crystal & symmetry & system & method & remark & result \\
\hline
O-precovered Mo(110) (0.5 ML, 3-fold hollows, 2×1 overlayer) & - & reaction ZnEt2 → ZnEt* + Et* (dissociative adsorption), 1.12 nm² surface cell & r2SCAN+rVV10 & - & ΔZPE‡ (transition state minus adsorbed state) -0.01 eV; zero-point vibrational energy (ZPVE) correction to the TS energy, relative to the separated reactants -0.03 eV; zero-point vibrational energy (ZPVE) correction to the adsorption energy of the reactant before it reacts -0.02 eV; ZPE contribution to the overall reaction energy, from the separated reactants to the product 0.02 eV \\
Ir (iridium) & Fm-3m & [111] compression with full transverse and shear relaxation & RPBE & not checked against measurements; in r2SCAN an instability sets in before the peak & first-peak true compressive stress of the perfect crystal 94.1 GPa; compressive strain (L0 − L)/L0 at the stress peak 14.6 % \\
TiC (titanium monocarbide) & Fm-3m & silver replacing titanium & PBEsol on r2SCAN geometries & not checked against measurements & E_sol(Ag), μ_Ag = E_bulk(Ag), μ_Ti = E_bulk(Ti) 7.42 eV \\
bare m-HfO2(001) surface & - & Cl atom (in BCl2; bonded to B, and to Hf of the surface) of reacted BCl3 (split into BCl2 (on Hf and O) and Cl (on Hf)), θ = 0.95 nm⁻² & PBEsol ΔSCF on r2SCAN+rVV10 geometries & its lab check passed, but had no case like this; the surface is metastable, as it has a lower form; other products may be lower & Cl 2p3/2 BE (vs. E_vac of the adsorbate-free surface, one-point calibration to experiment) 205.20 eV \\
surface reaction CH2N(ads) → HCN(ads) + H(ads) on the Mo/N-terminated (001) plane of β-Mo2N & - & - & RPBE//rev-vdW-DF2 & not checked against measurements & ΔE_rxn (species adsorbed separately) 0.17 eV \\
the gas-phase reaction PtMe2(cod) → PtMe2 + cod & - & cod: 1,5-cyclooctadiene & CCSD(T)//PBE0-D3(BJ) & not checked against measurements & bond dissociation enthalpy at 298 K 234.5 kJ mol⁻¹ \\
alpha-gallium(III) nitride & - & rhenium replacing gallium, total magnetic moment 1 μB for q = +3 and 2 μB for q = +2 & HISS & such values missed their lab check & photon energy of vertical emission on electron capture at charge +3, if radiative 2.73 eV; vertical valence-band-to-defect transition energy, initial charge +3 1.33 eV \\
gas-phase dissociative electron attachment e⁻ + ZnH(OSiMe3) → Zn(OSiMe3)⁻ + H & - & - & r2SCAN-D4//ωB97X-D3(BJ) & not checked against measurements & minimum energy thermochemically required for the reaction at 0 K 1.56 eV \\
nonpolar orthorhombic Pbcn polymorph of HfO2 at cation fractions of 3.12% La and 3.12% Nb & - & zero stress, one Hf30LaNbO64 special quasirandom structure (SQS) & r2SCAN+rVV10 & - & Bader charge of La (average) 2.17 e; Bader charge of Hf (average) 2.74 e; Bader charge of Nb (average) 2.90 e; Bader charge of O (average) -1.36 e \\
4H polytype of SiC (P6₃mc) with boron substituted for 2.78% of its carbon atoms (1.3×10²¹ dopants per cm³) & - & uncharged dopants in a regular array, each on a quasi-cubic site next to 4 silicon atoms, r2SCAN lattice as before doping, 3m symmetry at the dopant, SOC ignored & HSE06 on r2SCAN geometries & not checked against measurements; another form is close in energy, and other methods may prefer it; its carriers are neither clearly free nor bound & total spin moment per impurity 1 μ_B; magnetic moment of the boron atom 0.18 μ_B; magnetic moment on the ligands of B 0.11 μ_B \\
Lu3Ir & Pnma & r2SCAN cell and atomic positions, with b > a > c & r2SCAN with spin–orbit coupling + Boltzmann transport with a constant relaxation time & the same calculation in r2SCAN missed its lab check on Hall coefficients for a constant mean free path; the mean Hall coefficient's sign depends on the scattering that is assumed & low-field Hall coefficient R0 for H ∥ a at T = 295 K -1.12 ×10⁻¹⁰ m³/C; low-field Hall coefficient R0 for H ∥ b at T = 295 K 3.71 ×10⁻¹⁰ m³/C; normal Hall coefficient at 295 K in a weak magnetic field parallel to c (negative for n-type conduction) 14.5 ×10⁻¹⁰ m³/C; directionally averaged low-field Hall coefficient R0 at T = 295 K 5.69 ×10⁻¹⁰ m³/C \\
amorphous In-Ga-Zn-O (In:Ga:Zn = 1:3:6) & - & Ga atom (bonded to 4 O; 3.34 Å from the defect) at interstitial H (charge -1; as H on metal; nearest metals Ga at 1.6 Å, Ga at 2.3 Å, Zn at 2.6 Å, Zn at 3.1 Å and Zn at 3.3 Å) & r²SCAN & such values missed their lab check; a learned potential made the glass; usually not the lowest form at this charge & ⁷¹Ga quadrupolar coupling constant C_Q 23.0 MHz; ηQ 0.45 \\
YNiB4 & I4/mmm & relaxed using the r2SCAN functional & r2SCAN + Boltzmann transport with a constant mean free path & this method missed its lab check & Hall carrier concentration nH at 295 K (from the magnitude of the mean RH) 1.45 ×10²² cm⁻³; Hall mobility per nm of mean free path at 295 K 1.92 cm² V⁻¹ s⁻¹ \\
HF attack on a SiH2(OH)-Ge(SiH3)3 cluster representing SiGe with Si–Ge bond rupture in aqueous medium & - & explicit solvation by 3 further H2O, 1 mol dm⁻³ etchant, by an associative mechanism & ωB97M-V/SMD//B3LYP-D4 & this method missed its lab check; ωB97M-V's barriers for Ge and SiGe are far above those from measured etch rates & gas-phase electronic energy term in the Gibbs free energy barrier ΔG‡ at 25 °C 6.9 kJ mol⁻¹; implicit-solvent correction to the activation free energy at 25 °C -17.6 kJ mol⁻¹; ZPE contribution to ΔG‡ at 25 °C 6.5 kJ mol⁻¹; thermal enthalpy correction to ΔG‡ (excluding ZPE) at 25 °C -3.6 kJ mol⁻¹; −TΔS‡ at 25 °C 61.0 kJ mol⁻¹ \\
gas-phase reaction Ru(C2H5)Cp(CO)2 + cyclo[OSiH2OSiH2OSiH2] → Ru(OSiH2OSiH2OSiH2CH2CH3)Cp(CO)2 & - & second reactant: a molecular model of a siloxane ring of three Si; surface modeled: silica & PBE0-D3(BJ)//ωB97X-D3(BJ) & not checked against measurements & ΔrH(298 K) 69.8 kJ mol⁻¹ \\
Be–Xe pair (neutral atoms, isolated) & - & lowest electronic state found, relative to the separated-atom limit & scalar-relativistic CCSD(T) & not checked against measurements & pair interaction energy at an interatomic distance of 1 Å 60.44 eV; pair interaction energy at an interatomic distance of 1.1 Å 42.85 eV; pair interaction energy at an interatomic distance of 1.2 Å 30.37 eV; pair interaction energy at an interatomic distance of 1.3 Å 21.50 eV; pair interaction energy at an interatomic distance of 1.4 Å 15.25 eV; pair interaction energy at an interatomic distance of 1.5 Å 10.90 eV \\
gas-phase proton-transfer reaction NbI5 + HCOOH → Nb(HCOO)I4 + HI & - & - & PW6B95-D3(BJ)//ωB97X-D3(BJ) & the same calculation in ωB97M-V missed its lab check on activation energies; the saddle lies below the separated products & activation enthalpy at 298 K relative to the separated reactants on the singlet surface -5.6 kJ mol⁻¹ \\
amorphous In-Ga-Zn oxide (In:Ga:Zn = 1:2:1) & - & Ga atom (bonded to 4 O; 2.65 Å from the defect) at interstitial H (charge -1; as H on metal; nearest metals Ga at 1.5 Å, Ga at 2.7 Å, In at 2.8 Å, Ga at 3.0 Å and Ga at 3.0 Å) & r²SCAN & such values missed their lab check; a learned potential made the glass; usually not the lowest form at this charge; includes a lasting rearrangement of the glass; the sign means little, as η is near 1 & ⁷¹Ga quadrupolar coupling constant C_Q -14.2 MHz; ηQ 0.93 \\
Cu2O(100) with bridging OH at an areal density of 5.6/nm², standing in for copper's native oxide & - & reaction O-[C3H9Si]* + HfCl4 → O-HfCl3* + [C3H9Si]Cl at a full inhibitor layer of (dimethylamino)trimethylsilane (bound by SiMe3(NMe2) + H* → SiC3H9* + C2H7N; 2.8 per nm²), 1.43 nm² supercell & rev-vdW-DF2//r2SCAN+rVV10 & not checked against measurements; other bonds change too & ΔEr for forming the adsorbed products from the non-interacting reactants 1.32 eV; reaction energy to the fully separated products, referenced to the separated reactants -0.31 eV \\
m-Hf0.5Zr0.5O2 (-101) slab in vacuum (P21/c, 8 cation layers) & - & 4 H2O adsorbed on each side of the slab per 35 Å² cell, alternating Hf and Zr cation planes & one-shot HSE06 on r2SCAN+rVV10 orbitals and geometries & not checked against measurements & E_form from bulk monoclinic P21/c and free molecular H2O at 0 K -122.3 meV per cation \\
Si-doped m-HfO2 (P21/c), 6.25 cat% Si & - & epitaxially strained to the (001) plane of the polar phase at -1% biaxial strain, in its own lowest-energy orientation, single Hf30Si2O64 SQS & PBEsol & not checked against measurements; the monoclinic phase is strongly distorted & calculated electronic band gap (counting any defect levels) 4.14 eV \\
amorphous In-Ga-Zn oxide (In:Ga:Zn = 10:1:1) & - & In atom (neighbours O at 2.10, 2.16, 2.17 and 2.36 Å; H at 1.85 Å; nearest metal Zn at 2.96 Å; 1.85 Å from the defect) at an O vacancy holding one H (charge -1; as H on metal; the missing O was bonded to 3 In and 1 Zn; nearest metals In at 1.7 Å, In at 2.0 Å, In at 2.3 Å, In at 3.5 Å and In at 3.9 Å) & r²SCAN & such values missed their lab check, which had only other elements; a learned potential made the glass; it may ionize in a larger cell; metals trap two of the electrons, and in HSE06 such forms are almost never as stable as charge +1 & quadrupole coupling constant C_Q of ¹¹⁵In -133 MHz; ηQ 0.67 \\
bixbyite indium sesquioxide & - & fluorine–zinc complex (F_{O}–Zn_{In}), charge 0, on the In site with 6 O at 2.13 to 2.23 Å, atom: F with 3 In at 2.18 to 2.34 Å, 1 Zn at 2.61 Å and 3 O at 2.73 to 2.80 Å, part of the defect & HSE06 ΔSCF on r2SCAN geometries & such values missed their lab check, which had only other elements & F 1s XPS chemical shift vs. F on the O site (q = +1) -0.70 eV \\
4H-SiC & P63mc & Os on Si's site, in its lowest form at each charge & DD-r2SCAN & not checked against measurements & algebraically smallest eigenvalue of Pij, the elastic dipole tensor, in the -1 charge state with EF at the valence-band edge (positive if the crystal expands) 7.1 eV; intermediate principal value of the elastic dipole tensor (positive = expansive) for charge state -1, Fermi level at the VBM 7.1 eV; largest elastic dipole eigenvalue at charge -1, Fermi energy at the valence-band maximum (positive if the lattice expands) 16.2 eV \\